Calculated properties

At the GGA-PBEsol level, trigonal WTi<sub>2</sub>S<sub>5</sub>Te (space group P3m1) shows a density of states within about 0.2 eV of the Fermi energy of 0.626 states/eV per atom and a largest single-site spin moment (m<sub>max</sub>) of 0.000 μ_B.
At the PET-OMAD-S (machine-learned potential) level, cubic ScZr<sub>3</sub>C (space group Pm-3m) shows a volume of 19 Å3/atom.
At the HSE level, cubic TiWNiAl (space group F-43m) shows a volume of 14 Å3/atom.
At the SevenNet-l3i5 (machine-learned potential) level, tetragonal ordered InP<sub>0.25</sub>As<sub>0.25</sub>Sb<sub>0.5</sub> (space group P-4m2) shows a lowest Γ-point phonon frequency excluding acoustic modes (imaginary reported as negative) of 38.38 cm^-1.
At the SCAN+rVV10 level, triclinic CdAlCl<sub>4</sub> (space group P-1) shows a volume of 26 Å3/atom.
According to PET-OMAD-S (machine-learned potential), rhombohedral ordered SnS<sub>0.25</sub>Te<sub>0.75</sub> (space group R-3m) has an elastic stiffness constant C<sub>44</sub> of 44.51 GPa, a Poisson's ratio from the Hill-averaged bulk and shear moduli of 0.291, a polycrystalline P-wave velocity of 3.495 km s⁻¹, an isotropic aggregate V<sub>S</sub> of 1.899 km s⁻¹ and a Debye temperature from elastic constants of 205.4 K.
At the r²SCAN level, tetragonal MnCo<sub>5</sub>As (space group P4/mmm) (remark: doubtful: it relaxed to a cell whose proportions differ from the given one's by over 8%) shows a lowest Γ-point phonon frequency excluding acoustic modes (imaginary reported as negative) of 120.5 cm^-1.
At the HSE level, orthorhombic ordered Cd<sub>0.2</sub>Zn<sub>0.8</sub>Se<sub>0.6</sub>Te<sub>0.4</sub> (space group Imm2) shows a calculated bandgap energy of 1.7 eV.
According to r²SCAN, orthorhombic Ir<sub>2</sub>RhAg (space group Pmm2) has a volume of 15 Å3/atom.
According to r²SCAN, rhombohedral ordered Sn<sub>0.5</sub>Ge<sub>0.5</sub>S<sub>0.5</sub>Te<sub>0.5</sub> (space group R3m) ((0001) plane strained biaxially by +2.4%) has a volume of 27 Å3/atom.
At the HSE level, tetragonal LaRuIn<sub>5</sub> (space group P4/mmm) shows a volume of 24 Å3/atom.
At the r2SCAN+D3(BJ) level, orthorhombic LuScO<sub>2</sub>BrCl (space group Pmm2) shows a lowest Γ-point phonon frequency excluding acoustic modes (imaginary reported as negative) of 35.48 cm^-1.
At the r²SCAN level, Yb4Ag3PtSb4 (space group P-43m) shows a frequency of the highest optical mode at Γ in the computed cell of 148.3 cm^-1 and an energy of mixing ΔE<sub>mix</sub> (reference states: YbPtSb and YbAgSb, both in space group F-43m) of -15.24 meV atom⁻¹.
According to GGA-PBEsol, tetragonal TaWN (space group P4/nmm) has an elastic stiffness constant C<sub>33</sub> of 579.5 GPa, an elastic stiffness constant C<sub>44</sub> of 157.2 GPa, a directionally averaged bare plasma frequency of 5.557 eV, an intraband plasma frequency ω<sub>p</sub> (E ∥ ab) of 6.577 eV, a free-carrier plasma energy in the c direction of 2.474 eV and a direction-averaged resistivity scaling figure of merit (ρ<sub>0λ</sub>) of 13.06 10⁻¹⁶ Ω m².
According to GGA-PBEsol, Mg6HgO7 (space group R-3m) has a volume of 10 Å3/atom.
According to WC, rhombohedral NaLiTlSb (space group R3m) (remark: doubtful: it relaxed to a cell whose proportions differ from the given one's by over 8%) has a density of states within about 0.2 eV of the Fermi energy of 0.240 states/eV per atom and an avg. Fermi velocity v<sub>F</sub> of 4.608 10⁵ m/s.